Density: calculated and measured

KRuO4 (I41/a). Calculations give 3.12 g/cm³ with DFT (PBE), 3.2 g/cm³ with HSE06 hybrid DFT and 3.404 g/cm³ with DFT (PBEsol). In the lab it is 3.32 g/cm³.

Tm2O2S (P-3m1). Calculations give 8.61 g/cm³ with r2SCAN meta-GGA, 8.659 g/cm³ with DFT (PBEsol) and 8.44 g/cm³ with DFT (PBE). Experiment gives 8.59 g/cm³ (X-ray).

2H-TaS2 (P63/mmc). Calculations give 6.85 g/cm³ with r2SCAN+D4, 7.17 g/cm³ with vdW-DF3-opt2 and 7.176 g/cm³ with PBE+D3(BJ). Measurements give 6.86 g/cm³ (hexagonal) and 6.93 g/cm³ (2s, x-ray).

BiSeBr (Pnma). Calculations give 7.312 g/cm³ with DFT-LDA, 6.84 g/cm³ with r2SCAN+rVV10 and 6.35 g/cm³ with r2SCAN meta-GGA. In the lab it is 6.94 g/cm³ (298 K, X-ray).

distorted rutile CrF2 (P21/c). Calculations give 3.57 g/cm³ with DFT (PBE) and 3.58 g/cm³ with PBE+U. Measurements give 3.79 g/cm³ (monoclinic).

ScF3 (Pnma). Calculations give 3.98 g/cm³ with DFT (PBEsol), 3.711 g/cm³ with DFT (PBE) and 3.98 g/cm³ with r2SCAN meta-GGA. In the lab it is 4 g/cm³ (ScF3(II), orthorhombic, X-ray density, metastable phase made at 100 kbar).

Ba5In2Sb6 (Pbam). Calculations give 5.42 g/cm³ with r2SCAN meta-GGA and 5.53 g/cm³ with r2SCAN+rVV10. In the lab it is 5.59 g/cm³ (orthorhombic, calculated from lattice parameters).

body-centered tetragonal NbO2 (I41/a). Calculations give 5.94 g/cm³ with HSE06 hybrid DFT, 5.88 g/cm³ with r2SCAN meta-GGA and 5.92 g/cm³ with r2SCANh. Measurements give 5.9 g/cm³ (single crystal, 293 K), 5980 kg/m³, or 5.98 g/cm³ and 5.951 g/cm³ (tetragonal, 298 K, X-ray density).

Na4Cd2Si3O10 (C2/c). Calculations give 3.71 g/cm³ with r2SCAN meta-GGA. Measurements give 3.71 g/cm³ (X-ray diffraction).

K2NiF4-type K2MnF4. Calculations give 2.909 g/cm³ with DFT (PBE), 3.03 g/cm³ with r2SCAN meta-GGA and 3.057 g/cm³ with DFT (PBEsol). Experiment gives 3 g/cm³ (K2NiF4 type, pycnometry).

DyBr3 (R-3). Calculations give 4.03 g/cm³ with DFT (PBE). In the lab it is 4.78 g/cm³ (FeCl3 type).

PbO-type FeTe. Calculations give 7.2 g/cm³ with rev-vdW-DF2, 6.82 g/cm³ with rVV10 and 7.472 g/cm³ with PBE+D3(BJ). In the lab it is 6.8 g/cm³ (tetragonal, 298 K).